At the r²SCAN on HSE06 geometries level, the Cl(C)–Sc(Si) center in 4H-silicon carbide (space group #186) (4H polytype, charge +1, spin 1/2, on the quasi-cubic site of C and the quasi-cubic site of Si, about Cs symmetry, nucleus: Si with 4 C at 1.89 to 1.90 Å and 1 Si at 2.61 Å, 2.61 Å from the atom with the most spin, mean of 2 alike) shows a ∫(ρ↑ − ρ↓) dV over the atom's Voronoi cell of 0.061 electrons.
At the DD-PBE0 on HSE06 geometries level, the F(O)–F(O) center in cubic yttrium oxide (space group #206) (charge +1, spin 1/2, about C1 symmetry, nucleus: Y with 4 O at 2.19 to 2.30 Å and 2 F at 2.32 to 2.42 Å, with the most spin) (remark: this charge is never the stable one) shows a ∫(ρ↑ − ρ↓) dV over the atom's Voronoi cell of 0.147 electrons.
At the r²SCAN on HSE06 geometries level, Nb on Hf's site in monoclinic HfO2 (space group P21/c) (charge 0, spin 1/2, about C1 symmetry, nucleus: Hf with 7 O at 2.04 to 2.24 Å, 3.41 Å from the atom with the most spin) shows a ∫(ρ↑ − ρ↓) dV over the atom's Voronoi cell of 0.008 electrons.
At the PBEsol on HSE06 geometries level, the Tc(Ge) defect in tetragonal germanium dioxide (charge -1, spin 1, about D2h symmetry, nucleus: Tc with 6 O at 2.00 to 2.01 Å, part of the defect and with the most spin) shows a ∫(ρ↑ − ρ↓) dV over the atom's Voronoi cell of 1.569 electrons.
According to r²SCAN on HSE06 geometries, the W(Ge) defect in germanium (Ge) (at the measured lattice, charge -1, spin 1/2, about D2d symmetry, nucleus: Ge with 4 Ge at 2.45 Å, 8.01 Å from the atom with the most spin, mean of 4 alike) has a ∫(ρ↑ − ρ↓) dV over the atom's Voronoi cell of 0.002 electrons.
According to r²SCAN on HSE06 geometries, Ta on Hf's site in HfZrO4 (space group Pc) (polar orthorhombic phase, Hf and Zr in alternate (001) planes, charge -2, spin 1/2, about C1 symmetry, nucleus: Zr with 7 O at 2.04 to 2.25 Å, 3.4 Å from the atom with the most spin) (remark: this charge is never the stable one) has a ∫(ρ↑ − ρ↓) dV over the atom's Voronoi cell of 0.017 electrons.
At the PBEsol on HSE06 geometries level, S on O's site in monoclinic ZrO2 (space group P21/c) (charge -1, spin 1/2, on the O site with 3 Zr at a mean 2.09 Å, about C1 symmetry, nucleus: Zr with 7 O at 2.07 to 2.28 Å, 3.17 Å from the atom with the most spin) shows a ∫(ρ↑ − ρ↓) dV over the atom's Voronoi cell of 0.150 electrons.
According to PBEsol on HSE06 geometries, the N(P)–V(P) center in gallium phosphide (GaP) (charge 0, spin 1/2, about C1 symmetry, nucleus: Ga with 3 P at 2.38 to 2.48 Å, 3.94 Å from the atom with the most spin) (remark: this charge is never the stable one) has a ∫(ρ↑ − ρ↓) dV over the atom's Voronoi cell of 0.065 electrons.
At the r²SCAN on HSE06 geometries level, the V(O)–V(O) center in zircon (ZrSiO4) (charge -3, spin 1/2, about C1 symmetry, nucleus: Si with 3 O at 1.70 to 1.73 Å, 2.75 Å from the atom with the most spin) shows a ∫(ρ↑ − ρ↓) dV over the atom's Voronoi cell of 0.072 electrons.
According to DD-PBE0 on HSE06 geometries, the Ni(B) defect in boron nitride (BN) (space group #216) (charge 0, spin 3/2, about Td symmetry, nucleus: Ni with 4 N at 1.79 Å, part of the defect and with the most spin) has a ∫(ρ↑ − ρ↓) dV over the atom's Voronoi cell of 1.812 electrons.
According to r²SCAN on HSE06 geometries, the Ag(Ga) defect in gallium arsenide (GaAs) (charge -1, spin 1/2, about C1 symmetry, nucleus: As with 4 Ga at 2.45 to 2.47 Å, 3.95 Å from the atom with the most spin) (remark: sensitive to the k-mesh) has a ∫(ρ↑ − ρ↓) dV over the atom's Voronoi cell of 0.037 electrons.
According to r²SCAN on HSE06 geometries, the As(Si)–S(Si) center in silicon (Si) (charge 0, spin 1/2, about Cs symmetry, nucleus: Si with 4 Si at 2.35 to 2.37 Å, 3.75 Å from the atom with the most spin, mean of 2 alike) (remark: the cell is far too small for this state) has a ∫(ρ↑ − ρ↓) dV over the atom's Voronoi cell of 0.014 electrons.
At the r²SCAN on HSE06 geometries level, the Co(Ti) defect in anatase titanium dioxide (space group #141) (charge -2, spin 3/2, about C2 symmetry, nucleus: Co with 6 O at 2.02 to 2.13 Å, part of the defect and with the most spin) shows a ∫(ρ↑ − ρ↓) dV over the atom's Voronoi cell of 2.667 electrons.
At the PBEsol on HSE06 geometries level, the P(Si)–S(O) center in low quartz (silica) (charge 0, spin 1/2, about C1 symmetry, nucleus: Si with 4 O at 1.61 to 1.63 Å, 3.09 Å from the atom with the most spin) (remark: this charge is never the stable one) shows a ∫(ρ↑ − ρ↓) dV over the atom's Voronoi cell of 0.005 electrons.
According to HSE06, the N(O)–N(O) center in rutile tin dioxide (space group #136) (charge +1, spin 1/2, about C1 symmetry, nucleus: Sn with 5 O at 2.05 to 2.10 Å and 1 N at 2.17 Å, 2.95 Å from the atom with the most spin) (remark: this charge is never the stable one) has a ∫(ρ↑ − ρ↓) dV over the atom's Voronoi cell of 0.017 electrons, a l = 0 projected spin population in the atom's PAW sphere of 0.010 electrons, a p contribution to the site's PAW-sphere spin magnetisation of 0.010 electrons, an integrated d spin density inside the atomic PAW sphere of 0.007 electrons and an atomic f spin population ρf (PAW sphere) of 0.001 electrons.
At the PBEsol on HSE06 geometries level, the Si(Hf)–Si(Hf) center in zircon-type hafnium silicate (charge +1, spin 1/2, about C1 symmetry, nucleus: Hf with 8 O at 1.98 to 2.35 Å, 2.35 Å from the atom with the most spin) shows a ∫(ρ↑ − ρ↓) dV over the atom's Voronoi cell of -0.007 electrons.